DFT-PBEsol gives the PdAg₃(101̄0) surface in P6₃/mmc (9.8 Å slab) a surface energy of 1.15 J/m2. DFT (LDA) gives the (100) surface of LiSr2RuO6 in I4/m (5.4 Å film) (remark: doubtful: it includes the strain energy of another functional's geometry) a surface energy of 1.43 J/m2.